Computed values

r²SCAN+D3(BJ) run on Ir₂CuPt (space group Fm3̄m) finished: calculated bandgap energy = 0.0 eV
HSE06 hybrid DFT run on zinc-blende GaN (space group F-43m), +3% uniaxial strain along [111] finished: calculated bandgap energy = 2.7 eV; vs experiment: unstrained GaN (zincblende, F-43m): band gap 3.28 eV (0 K)